Calculated properties

| formula | symmetry | system | theory | remark | result |
|---|---|---|---|---|---|
| CoSi2 | Fm-3m | randomly placed C atoms on Si sites, 12.1 per 100 lattice sites, or 18% of the Si sites | LDA on PBEsol geometries | the lattice partly rebuilt itself on relaxing; not fully relaxed | Fermi-level DOS per atom 0.30 states/(eV atom) |
| cubic Ta (tantalum) | Im-3m | freestanding 0.83-nm-diameter nanowire oriented along the [110] direction, 14 atoms per unit cell | RPBE on rescaled r²SCAN geometries | functionals differ widely on its moments | Fermi-level DOS per atom 1.43 states/(eV atom) |
| cubic AlIr | Pm-3m | freestanding 1.56-nm-diameter nanowire oriented along the [111] direction, Al₃₇Ir₃₇ per period, 74 atoms in total | PBEsol + non-self-consistent spin-orbit coupling on rescaled r²SCAN geometries | - | Fermi-level DOS per atom 0.513 states/(eV atom) |
| cubic RuAl (ruthenium aluminide) | Pm-3m | free-standing (111) nanofilm (thickness 0.78 nm), 9 atomic layers thick, Al-terminated top and bottom, top side covered with 6.5 ordered N adatoms per nm² | r²SCAN | the adsorbed layer is unstable against desorbing as molecules | N(EF) per atom of the conductor 0.429 states/(eV atom) |